DFT results

a free-standing (100) film of 6 cation layers cut from non-polar orthorhombic (Pbcn) ZrO2, indexed on a 5.0 × 5.6 × 5.2 Å cell, in-plane lattice relaxed, with areas as cut, bare by HSE06 on r²SCAN+rVV10 geometries (remark: not checked against measurements; the Pbcn crystal isn't quite a minimum; the film left that phase as it relaxed, and what it became depends on the search) => slab energy in excess of the bulk crystal divided by the total area of both surfaces 1.498 J/m², excess energy over the monoclinic bulk crystal (space group P21/c) 565.7 meV per cation, magnitude of the vacuum-level step across the film 0.25 eV
a free-standing (101) film of 8 cation layers cut from polar orthorhombic (Pca21) Hf0.5Zr0.5O2, polar axis c, Hf and Zr in alternate planes, at +3% biaxial strain, with 1 × (OH⁻ added on the positive face and H⁺ added on the negative face) per 39 Å² cell by PBEsol on r²SCAN+rVV10 geometries (remark: not checked against measurements; includes the effect of the field from its faces' net charge) => excess energy per surface area (mean of both faces, relative to the equally strained crystal and free H2O at 0 K) 1.150 J/m², energy relative to the bulk monoclinic (P21/c) phase without strain and free H2O at 0 K 470.2 meV per cation, energy of reaction of the pristine film with H2O, per charge pair formed on its faces (negative if exothermic) -2.251 eV
a free-standing (111) film of 5 cation layers cut from rhombohedral (R3) HfO2, indexed on a 5.1 × 5.1 × 5.1 Å cell, bare, faces named by its polarization as cut by LDA on r²SCAN+rVV10 geometries (remark: not checked against measurements; the film left that phase as it relaxed, and what it became depends on the search) => slab energy in excess of the bulk crystal divided by the total area of both surfaces 1.159 J/m², excess energy over the monoclinic bulk crystal (space group P21/c) 501.5 meV per cation, E_vac at the face with positive polarisation charge referenced to E_vac at the face with negative polarisation charge -2.05 eV